Calculated properties

PBE+D3(BJ) gives orthorhombic AuBiH4 in Cmmm an energy of formation of 0.46 eV per atom.

PET-OMat-S (machine-learned potential) gives orthorhombic CaVAsBr in Pmm2 an energy of formation of -0.62 eV per atom.

revPBE predicts that NbCoAl2 in I-4m2 has an energy of formation of -0.22 eV per atom.

PBE gives rock salt SnSe in Fm-3m an energy of formation of -0.43 eV per atom. Experimentally, SnSe (SOL-B) has a formation enthalpy of -22.6 kcal/mol (298 K).